Computed values

Q: What does r2SCANh give for IrK7O24SmTa7 (P1, #1)?
A: The average volume per atom is 13 A^3/atom.

Q: What does r2SCAN give for NiPt3W2 (Pmmm, #47)?
A: The shear modulus of elasticity is 139 GPa and the Young modulus is 361 GPa.

Task: estimate the r2SCAN+rVV10 result for a MoO7TiZr(100) slab (P2_1/c, #14).
Answer: E_vac − E_VBM (semilocal DFT) 8.81 eV and E_vac − E_CBM (semilocal DFT) 5.90 eV

Task: estimate the r2SCAN result for GaNb3O9 (Pc, #7).
Answer: theoretical density 5.37 g/cm³ and cohesive energy 6.33 eV per atom

Task: estimate the r2SCAN+rVV10 result for Cd2Re2TaTi4W (P4mm, #99).
Answer: average volume per atom 17 A^3/atom

Task: estimate the r2SCAN+rVV10 result for AgBF6 (P-1, #2).
Answer: theoretical density 3.95 g/cm³, decomposition energy (negative if stable) 11 meV per atom and cohesive energy 3.93 eV per atom

Task: estimate the r2SCAN+rVV10 result for CaLa2Sb2Te3 (P4/nmm, #129).
Answer: calculated bandgap 0.0 eV

Task: estimate the r2SCAN result for an I3LaSe2Sn2(021) slab (Cmcm, #63).
Answer: E_surf 0.1 J/m^2

Q: What does HSE06 give for BaCaHLuO3 (Pnma, #62)?
A: The calculated lowest direct bandgap is 4.75 eV and the calculated band gap in the presence of spin-orbit coupling is 4.72 eV.

Q: What does r2SCAN+U give for KMnO9P3 (P-6c2, #188)?
A: The average volume per atom is 14 A^3/atom.

Q: What does r2SCAN give for a GeHf2Si3(001) slab (Amm2, #38)?
A: The E_surf is 1.5 J/m^2.

Q: What does r2SCAN give for Si?
A: The net spin moment is 0.0 μB per atom.

Q: What does r2SCAN give for Ba4S6Zr (R-3c, #167)?
A: The average volume per atom is 29 A^3/atom.

Task: estimate the r2SCAN+rVV10 result for CsTaW8Se6S12 (P63/mmc).
Answer: average volume per atom 26 A^3/atom

Task: estimate the r2SCAN+rVV10 result for GdPd15PSe31 (P1).
Answer: theoretical density 6.60 g/cm³, decomposition energy (negative if stable) 56 meV per atom and cohesive energy 3.67 eV per atom

Q: What does r2SCAN+rVV10 give for a Ta(211) slab (Im-3m, #229)?
A: The WF is 4.0 eV.
Measurements on it find a work function of 4.352 eV (bcc, single crystal, (211) face).

Q: What does r2SCAN give for Ti2PtB3 (P-3m1)?
A: The bulk modulus is 232 GPa.

Q: What does r2SCAN give for AlCTa3 (Cmcm, #63)?
A: The degree of elongation of the equilibrium particle shape is 1.06, the flatness of the equilibrium crystal shape is 1.07, the percentage of total facet area from the dominant form in the equilibrium morphology is 42 %, the mean specific surface energy of the Wulff polyhedron is 2.58 J/m^2, the formation energy ΔEf for a 5 nm crystallite is -0.202 eV per atom and the sphericity of the Wulff shape is 0.92.

Q: What does HSE06 give for Al4Ba6IrO15Sc (Pc, #7)?
A: The calculated bandgap is 3.0 eV.

Q: What does HSE06 give for BiCl4Zn (P4/nnc, #126)?
A: The calculated bandgap is 3.7 eV.

Task: estimate the r2SCAN result for Hf15N30Nd2Sc13 (C2/m, #12) (remark: 4f moments left out).
Answer: net spin moment 0.0 μB per atom

Q: What does G0W0 from r2SCAN (with r2SCAN's spin-orbit coupling added) give for Ga2MgO4 (Pnma, #62)?
A: The calculated spin-orbit-corrected G0W0 minimum direct gap is 5.77 eV and the smallest vertical gap minus band gap by single-shot GW including spin-orbit effects is 0.13 eV.

Q: What does r2SCAN+rVV10 give for LaSe3Y (Fddd, #70)?
A: The average volume per atom is 31 A^3/atom.

Task: estimate the HSE06 result for CeO4Th (I4_1/amd, #141).
Answer: calculated bandgap 3.5 eV

Q: What does HSE06 give for MoN2Ti (P6_3/mmc, #194)?
A: The calculated bandgap is 0.0 eV.

Q: What does r2SCAN give for O25Ta21 (Cmmm, #65)?
A: The mean specific surface energy of the Wulff polyhedron is 0.69 J/m^2, the percentage of total facet area from the dominant form in the equilibrium morphology is 72 %, the flatness of the equilibrium crystal shape is 4.84, the degree of elongation of the equilibrium particle shape is 1.01, the sphericity of the Wulff shape is 0.62 and the formation energy ΔEf for a 5 nm crystallite is -2.169 eV per atom.

Q: What does HSE06 give for K2MgO4Sn (Pc, #7)?
A: The average volume per atom is 18 A^3/atom.

Q: What does r2SCAN give for the (001) surface of Tb3Co2Ge3 (Cmcm)?
A: The E_surf is 1.2 J/m^2.

Q: What does r2SCAN give for a NbPbTa(001) slab (P4/nmm, #129)?
A: The E_surf is 0.2 J/m^2.

Q: What does r2SCAN give for a GaIn2N3(130) slab (Pna2_1, #33)?
A: The E_surf is 1.5 J/m^2.

Q: What does r2SCAN+rVV10 give for Ag2CdS2Se2Sn (C2, #5)?
A: The average volume per atom is 26 A^3/atom.

Task: estimate the r2SCAN+rVV10 result for TlBaCaY(C2O4)4·8H2O (I-4, #82).
Answer: self-trapping energy of the hole polaron 1.16 eV and depth of the in-gap state of the self-trapped hole 2.74 eV